Simulation summary

SrZn<sub>2</sub>Sn<sub>2</sub> (1 0 0) (#11), 9.4-Å-thick slab by r2SCAN => mean distance to the nearest neighbour 2.843 Å, distance between the film's outermost nuclei 7.386 Å, shortest distance between two atoms 2.638 Å
Zn2In3 (P4/mbm), (100) surface, 10.8 Å film by r2SCAN => mean distance to the nearest neighbour 2.720 Å, distance between the film's outermost nuclei 9.373 Å, shortest distance between two atoms 2.532 Å
Ce<sub>2</sub>Ru<sub>2</sub>Al, (010)-cut slab, thickness ~10 Å, Lu replacing the outermost Ce atoms by PBEsol (remark: doubtful: the cells may differ in a second way, such as a distortion that only some of them made, so their differences needn't come from the stated change) => mean distance to the nearest neighbour 2.603 Å, height between the outermost atoms 7.341 Å, distance from a replaced site to the nearest atom of the rest of the film 2.773 Å
GaAl<sub>2</sub>PAs<sub>2</sub> (0 0 1) (#71), 22.7-Å-thick slab by r2SCAN => mean distance to the nearest neighbour 2.528 Å, distance between the film's outermost nuclei 20.89 Å, shortest distance between two atoms 2.364 Å
Ba<sub>2</sub>AuSe (0 0 1) (#63), 11.8-Å-thick slab by r2SCAN => mean distance to the nearest neighbour 3.144 Å, distance between the film's outermost nuclei 9.767 Å, shortest distance between two atoms 2.934 Å
Pd2NiAu (R-3m), (11-20) surface, 9.6 Å film by r2SCAN => mean distance to the nearest neighbour 2.563 Å, distance between the film's outermost nuclei 8.512 Å, shortest distance between two atoms 2.371 Å
LaY3In2 (Pmc21), (110) surface, 9.3 Å film by PBEsol => mean distance to the nearest neighbour 3.080 Å, distance between the film's outermost nuclei 7.665 Å, shortest distance between two atoms 2.984 Å
Sn<sub>2</sub>Ge<sub>3</sub>SeTe<sub>4</sub> (1 0 0) (#44), 8.4-Å-thick slab by r2SCAN => mean distance to the nearest neighbour 2.797 Å, distance between the film's outermost nuclei 6.771 Å, shortest distance between two atoms 2.614 Å
YAuO<sub>2</sub> (10-10) (#194), 9.2-Å-thick slab by r2SCAN => mean distance to the nearest neighbour 2.066 Å, distance between the film's outermost nuclei 8.003 Å, shortest distance between two atoms 2.015 Å
YIr<sub>3</sub> (1 0 0) (#12), 8.6-Å-thick slab by r2SCAN => mean distance to the nearest neighbour 2.649 Å, distance between the film's outermost nuclei 7.166 Å, shortest distance between two atoms 2.461 Å
Nb<sub>5</sub>Ru<sub>3</sub> (1 1 0) (#123), 4.5-Å-thick slab by r2SCAN => mean distance to the nearest neighbour 2.539 Å, distance between the film's outermost nuclei 2.191 Å, shortest distance between two atoms 2.522 Å
La2FeSnO6 (R-3), (11-20) surface, 11.6 Å film by r2SCAN (remark: not the ground state) => mean distance to the nearest neighbour 2.060 Å, distance between the film's outermost nuclei 10.80 Å, shortest distance between two atoms 1.876 Å
HfPtS<sub>4</sub> (#12), 2D sheet, 2L by r2SCAN+D3(BJ) => mean distance to the nearest neighbour 2.439 Å, height between the outermost atoms 8.980 Å, mean spacing of the layers 5.851 Å
Bi<sub>3</sub>InSb<sub>2</sub>Te<sub>9</sub> (#8), 2D sheet, layer count 1 by r2SCAN+D3(BJ) => mean distance to the nearest neighbour 3.014 Å, height between the outermost atoms 7.520 Å, lattice constant a 4.320 Å, lattice constant b 22.39 Å
SrS<sub>3</sub> (1 0 0) (#41), 10.1-Å-thick slab by HSE06 => mean distance to the nearest neighbour 2.295 Å, distance between the film's outermost nuclei 8.829 Å, shortest distance between two atoms 2.066 Å
MoMn2Al, (110) film, about 8 Å thick, with In for the outermost Al by PBEsol => mean distance to the nearest neighbour 2.481 Å, height between the outermost atoms 7.503 Å, distance from a replaced site to the nearest atom of the rest of the film 2.678 Å
Rh<sub>3</sub>NiB<sub>2</sub> (1 0 0) (#12), 5.5-Å-thick slab by r2SCAN => mean distance to the nearest neighbour 2.090 Å, distance between the film's outermost nuclei 4.109 Å, shortest distance between two atoms 2.066 Å
Cs<sub>2</sub>AgFeCl<sub>6</sub> double perovskite (1 1 0), 14.3-Å-thick slab by HSE06 (remark: not the ground state) => mean distance to the nearest neighbour 2.672 Å, distance between the film's outermost nuclei 14.29 Å, shortest distance between two atoms 2.250 Å
YRh<sub>4</sub>Ga<sub>2</sub>Al (10-10) (#166), 5.0-Å-thick slab by r2SCAN => mean distance to the nearest neighbour 2.506 Å, distance between the film's outermost nuclei 4.480 Å, shortest distance between two atoms 2.399 Å
Zr<sub>2</sub>CuGe<sub>4</sub> (0 0 1) (#63), 5.6-Å-thick slab by PBEsol => mean distance to the nearest neighbour 2.595 Å, distance between the film's outermost nuclei 4.006 Å, shortest distance between two atoms 2.402 Å
Ca<sub>3</sub>Mg<sub>4</sub>Y<sub>2</sub> (10-11) (#164), 12.9-Å-thick slab by r2SCAN => mean distance to the nearest neighbour 3.281 Å, distance between the film's outermost nuclei 12.37 Å, shortest distance between two atoms 3.088 Å
Ir7Rh2 (P-31m), (11-20) surface, 4.7 Å film by r2SCAN => mean distance to the nearest neighbour 2.565 Å, distance between the film's outermost nuclei 3.364 Å, shortest distance between two atoms 2.540 Å
Al<sub>2</sub>Si<sub>2</sub>P<sub>3</sub>Br<sub>3</sub> (#157), 2D sheet, 3L by r2SCAN+D3(BJ) => mean distance to the nearest neighbour 2.233 Å, height between the outermost atoms 18.57 Å, mean spacing of the layers 7.333 Å
TiFe<sub>2</sub>Rh (1 1 0) (#216), 4.2-Å-thick slab by PBEsol (remark: doubtful) => mean distance to the nearest neighbour 2.390 Å, distance between the film's outermost nuclei 2.201 Å, shortest distance between two atoms 2.335 Å